Calculated properties

- antifluorite Na2S, (001) in-plane biaxial strain of -0.5%: PET-OMat-S+D3(BJ) (machine-learned potential) strain energy 0.218 meV per atom, average in-plane stress (tensile positive) -0.307 GPa
- hcp Ru (P6_3/mmc), (0001) in-plane biaxial strain of +0.75%: EAM (force field) strain energy 1.945 meV per atom, average in-plane stress (tensile positive) 1.903 GPa
- HfZrTiN3 (P3m1), (0001) in-plane biaxial strain of -1.5%: PET-MAD-S 1.6 (machine-learned potential) strain energy 5.873 meV per atom, average in-plane stress (tensile positive) -5.694 GPa
- rock-salt ScN (Fm-3m), +4.5% biaxial strain in (001), no Poisson relaxation: SevenNet-0 (machine-learned potential) strain energy 56.69 meV per atom, average in-plane stress (tensile positive) 16.57 GPa